We ran r2SCAN+rVV10 on rev-vdW-DF2 geometries on an ordered monolayer of the alcohol C12H26O (R-OH → RO* + H*, R = dodecyl, H* on a surface anion) on clean rutile SnO2(110) (grafting density 2.33 molecules/nm², 1 per simulation cell) (remark: not checked against measurements; sensitive to the slab's thickness) and found that its reaction energy per molecule (from the uncoated surface and the gas, negative if favourable) is -3.00 eV. We ran r2SCAN+rVV10 on rev-vdW-DF2 geometries on an ordered monolayer of the alkyne C10H18 (R-C≡CH → RCC* + ½ H2, R = octyl) on pristine Ag(111) (grafting density 5.56 molecules/nm², 2 per simulation cell) (remark: not checked against measurements) and found that its reaction energy per molecule (from the uncoated surface and the gas, negative if favourable) is -0.82 eV and its work function of the uncoated surface is 4.53 eV. When an ordered monolayer of the carboxylic acid C8H8O2 (R-COOH → RCOO* + ½ H2, R = benzyl) on pristine Al(111) (grafting density 3.63 molecules/nm², 1 per simulation cell) is calculated with optB88-vdW on rev-vdW-DF2 geometries (remark: not checked against measurements; a thicker slab binds a little more weakly), the reaction energy per molecule (from the uncoated surface and the gas, negative if favourable) is -2.61 eV. We ran rev-vdW-DF2 on an ordered monolayer of the phosphonic acid C6H2F5O3P (R-PO(OH)2 → RPO3H* + ½ H2, R = pentafluorophenyl) on pristine Rh(111) (grafting density 2.68 molecules/nm², 1 per simulation cell) (remark: not checked against measurements) and found that its reaction energy per molecule (from the uncoated surface and the gas, negative if favourable) is -1.73 eV, its reaction energy per area (from the uncoated surface and the gas, negative if favourable) is -4.6 eV/nm² and its work function of the uncoated surface is 5.45 eV. When an ordered monolayer of the sulfonic acid C8H18O3S (R-SO3H → RSO3* + H*, R = octyl, H* on a surface anion) on clean rutile GeO2(110) (grafting density 2.8 molecules/nm², 1 per simulation cell) is calculated with BEEF-vdW on rev-vdW-DF2 geometries (remark: not checked against measurements; sensitive to the slab's thickness), the reaction energy per molecule (from the uncoated surface and the gas, negative if favourable) is -2.30 eV. We ran BEEF-vdW on rev-vdW-DF2 geometries on an ordered monolayer of the phosphonic acid C11H26NO3P (R-PO(OH)2 → RPO3H* + ½ H2, R = 11-aminoundecyl) on pristine Ta(110) (grafting density 5.21 molecules/nm², 2 per simulation cell) (remark: not checked against measurements) and found that its reaction energy per molecule (from the uncoated surface and the gas, negative if favourable) is -3.10 eV and its work function of the uncoated surface is 5.01 eV. We ran rev-vdW-DF2 on an ordered monolayer of the phosphonic acid C6H7O3P (R-PO(OH)2 → RPO3H* + ½ H2, R = phenyl) on clean θ-TaN(0001) slab terminated in Ta (grafting density 4.48 molecules/nm², 2 per simulation cell) (remark: not checked against measurements; the uncoated surface has a lower, rebuilt form; a packing with broken molecules is lower, so the layer may not last) and found that its reaction energy per molecule (from the uncoated surface and the gas, negative if favourable) is -3.55 eV and its reaction energy per area (from the uncoated surface and the gas, negative if favourable) is -15.9 eV/nm². We ran optB88-vdW on rev-vdW-DF2 geometries on an ordered monolayer of the carboxylic acid C7H6O2 (R-COOH → RCOO* + H*, R = phenyl, H* on a surface anion) on uncoated MgO(100) substrate (grafting density 4.55 molecules/nm², 2 per simulation cell) (remark: not checked against measurements) and found that its reaction energy per molecule (from the uncoated surface and the gas, negative if favourable) is -1.99 eV. We ran r2SCAN+rVV10 on rev-vdW-DF2 geometries on an ordered monolayer of the alkene C20H40 (Si-H* + R-CH=CH2 → Si-CH2CH2R*, R = octadecyl) on Si(110), with one H on each top Si atom (3.19 molecules per nm², 2 per cell) (remark: not checked against measurements) and found that its reaction energy per molecule (from the uncoated surface and the gas, negative if favourable) is -2.89 eV. When an ordered monolayer of the aminosilane C12H29NSi (O-H* + R-SiMe2(NMe2) → O-SiMe2R* + HNMe2, R = octyl) on hydroxylated α-Al2O3(1-102), with 4.1 terminal OH and 4.1 bridging OH per nm² (2.05 molecules per nm², 1 per cell) is calculated with BEEF-vdW on rev-vdW-DF2 geometries (remark: not checked against measurements), the reaction energy per molecule (from the uncoated surface and the gas, negative if favourable) is -1.39 eV. When an ordered monolayer of the phosphonic acid C11H25O4P (R-PO(OH)2 → RPO3H* + H*, R = 11-hydroxyundecyl, H* on a surface anion) on bare AlN(10-10) (3.24 molecules per nm², 1 per cell) is calculated with optB88-vdW on rev-vdW-DF2 geometries (remark: not checked against measurements; protons moved, so the layer isn't quite the equation's product), the reaction energy per molecule (from the uncoated surface and the gas, negative if favourable) is -7.90 eV.